Computed values

formula & space group & theory & result \\
\hline
CuPtSr$_{2}$ & R3m, no. 160 & optB88-vdW & electronic density of states near the Fermi level (within about 0.2 eV) 0.628 states/eV per atom; average v$_{F}$ 4.635 10⁵ m/s \\
SnCuPd$_{2}$ & P4/mmm, no. 123 & r²SCAN & electronic density of states near the Fermi level (within about 0.2 eV) 0.382 states/eV per atom; average v$_{F}$ 7.124 10⁵ m/s; orientationally averaged unscreened plasma frequency 6.477 eV; in-plane Drude plasma frequency 5.649 eV; Drude plasma energy ħω_p along the c axis 7.875 eV; ρ$_{0λ}$ averaged over transport directions 10.30 10⁻¹⁶ Ω m² \\